DFT results

copper indium oxide [P3m1], (11-20) slab, 5.2 Å slab
functional: PBEsol
average DOS within approximately ±0.2 eV of the Fermi level: 0.601 states/eV per atom